First-principles data

- Os2BeB2 (space group Immm): r²SCAN density 14.49 g/cm³, energy above the lowest-energy combination of other phases 236 meV per atom, energy of cohesion 6.54 eV per atom, electronic DOS g(E_F) 0.45 per eV per atom
- Ca2Al2O5 (space group Ima2): GGA-PBE density 3.41 g/cm³, energy above the lowest-energy combination of other phases 21 meV per atom, energy of cohesion 5.93 eV per atom; vs measured: density = 3480 kg/m³ (orthorhombic, prepared at 2500 MPa, X-ray density)
- CuCo2O4 (copper cobaltite) (space group I41/amd): r²SCAN density 6.35 g/cm³, energy above the lowest-energy combination of other phases -22 meV per atom, energy of cohesion 4.72 eV per atom
- Cs2KGaF6 (space group Fm-3m): GGA-PBE density 4.22 g/cm³, energy above the lowest-energy combination of other phases -35 meV per atom, energy of cohesion 4.00 eV per atom
- Np2Pt3Si4 (space group Amm2): r²SCAN density 11.95 g/cm³, energy above the lowest-energy combination of other phases 42 meV per atom, energy of cohesion 5.90 eV per atom, electronic DOS g(E_F) 0.48 per eV per atom
- Ni8PbBi (space group Cm): r2SCAN+rVV10 density 10.11 g/cm³, energy above the lowest-energy combination of other phases 82 meV per atom, energy of cohesion 4.41 eV per atom, electronic DOS g(E_F) 0.98 per eV per atom
- Na5Lu3Fe2O10 (space group C2/m): r2SCAN+U density 6.24 g/cm³, energy above the lowest-energy combination of other phases 27 meV per atom
- K3BSe3 (space group P21/m): r2SCAN+rVV10 density 2.98 g/cm³, energy above the lowest-energy combination of other phases 14 meV per atom, energy of cohesion 3.52 eV per atom
- CsSnF3 (cesium trifluorostannate) (space group P213): r2SCAN+rVV10 density 3.99 g/cm³, energy of cohesion 4.04 eV per atom
- Ta3FeB3 (space group Cmcm): r²SCAN density 13.39 g/cm³, energy above the lowest-energy combination of other phases 41 meV per atom, energy of cohesion 7.45 eV per atom, electronic DOS g(E_F) 0.40 per eV per atom
- HfP2 (hafnium diphosphide) (space group Pnma): r2SCAN+rVV10 density 8.18 g/cm³, energy above the lowest-energy combination of other phases -72 meV per atom, energy of cohesion 5.64 eV per atom, electronic DOS g(E_F) 0.12 per eV per atom; vs measured: density = 8.165 g/cm³ (X-ray)
- PdZn2 (space group Pnma): r²SCAN density 9.39 g/cm³, energy of cohesion 2.78 eV per atom, electronic DOS g(E_F) 0.333 per eV per atom